Calculated properties

CaMg7O8 in Fmmm, orthorhombic was studied in HSE06, where its atomic volume equals 9.9 Å³ per atom.
NaInTe in Pnma, orthorhombic was studied in r²SCAN, where its atomic volume equals 31.6 Å³ per atom.
Within r²SCAN, CaSi2S5 in C2/m, monoclinic is found to have an atomic volume of 25.8 Å³ per atom.
Cu2CdO4 in I41/a was studied in r2SCAN+U+rVV10, where its atomic volume equals 10.5 Å³ per atom.